Simulation summary

[PBEsol on HSE06 geometries] polar-oriented GaN with Si₃N₄ overlayers, Ga dangling bond (backed by three N) (charge +1; 1.1 Å into the GaN from the interface at the Ga face (0001) of GaN; nearest its centre are Ga at 0.0 Å, N at 1.9 Å and N at 1.9 Å) in a stack (remark: atoms' shifts narrowly missed their lab check; one small model of the interface): initial-state contribution to the defect-induced Ga 2p binding-energy shift of an atom 0.0 Å from the defect's center = 1.22 eV, defect-induced N 1s core-level binding energy shift (initial-state approximation, single atom at 1.9 Å from the defect centre, 3rd highest in value of 3 groups there) = 0.62 eV, defect-induced N 1s BE shift without final-state effects (one atom 1.9 Å from the defect center, 2nd highest signed value of the 3 site types there) = 0.72 eV, initial-state N 1s BE shift due to the defect for the atom with the highest of 3 distinct values 1.9 Å from its center = 0.81 eV, initial-state contribution to the defect-induced N 1s binding-energy shift of an atom 2.8 Å from the defect's center = 0.55 eV, mean initial-state Ga 2p core-electron binding energy shift (ΔCEBE) induced by the defect on 2 atoms lying 2.9 Å from its centre, the lower in value of 2 classes at that radius = 0.48 eV